Computed values

ωB97M-V/SMD//B3LYP-D4 predicts that the second intermediate in the aqueous cleavage of the Sc-O bond of ScCl2(H2O)-OSc(OH)2(H2O) (a cluster model of Sc2O3) by H2O2 (keeping its O-O bond) (3 further explicit waters, etchant at 1 mol/L, a path on which the metal first binds the new group; at this point: with the bond whole and a new group other than water on the metal) has a WBI of the Sc–O bond to the leaving group of 0.42, a charge of the central Sc in Knizia's intrinsic atomic orbital scheme of 1.14 e and an IAO partial charge of the leaving oxygen atom of -0.83 e.